Calculated properties

Compound	Space group	Functional	Formation energy [eV atom⁻¹]
InBiSeS2	P21/m	DFT-HSE06	-0.49